Calculated properties

Formula & Space group & System & Functional & Remark & Result \\
\hline
MgIn6Sn2 & P-3m1 & - & DFT-PBEsol & without LO-TO splitting & maximum zone-center phonon frequency (no LO-TO splitting) 140 cm-1 \\
Cu2CdSiSe3Te & Cm & (010) surface plane, 4.1 Å thick film & DFT-PBEsol & - & electron affinity (EA) 4.06 eV \\
CdZn5O6 & C222 & - & r2SCAN0 & - & theoretical max. energy gap near E_F 3.049 eV; theoretical E_gap (HOMO-LUMO) 3.049 eV \\
ScSeS & C2/m & (110) surface plane, 14.5 Å thick film & DFT-HSE06 & - & electron affinity (EA) 3.19 eV \\
YGa3Al2 & P-3m1 & (11-20) surface plane, 6.8 Å thick film & DFT-HSE06 & - & work function 3.84 eV \\
Y8As3Te4Se & R-3m & - & DFT-r2SCAN & - & lattice parameter a 8.385 Å; lattice parameter c 21.21 Å \\
CuBiS2 & Fdd2 & (010) surface plane, 9.7 Å thick film & optB88-vdW & doubtful: the cells may differ in a second way, such as a distortion that only some of them made, so their differences needn't come from the stated change & ionization potential (IP) 4.83 eV \\
Nb3Au & Pm-3n & Pt substituting for Nb, 1 in 24 & DFT-PBEsol & - & energy of substitution -0.87 eV \\
Mg5IrPt4 & P4/mmm & - & mBEEF & doubtful & electronic DOS in a window of about ±0.4 eV centered on the Fermi energy 0.356 states/eV per atom \\
SrCo2Ga2 & I4/mmm & (100) surface, 4.1 Å film & r2SCAN+SOC & - & surface formation energy 1.02 J m-2 \\
Pt2Se3Te & P3m1 & neutral platinum vacancy (site 2 of 4), 36-atom supercell, referenced to the pure elements & vdW-DF-cx & doubtful: it includes the strain energy of another functional's geometry & E_f 1.55 eV \\
PdNi5PtGe4 & P3m1 & indium-for-germanium substitution (8-fold site), substituted fraction x = 1/12 & HSE12s & - & electronic DOS in a window of about ±0.4 eV centered on the Fermi energy 0.312 states/eV per atom \\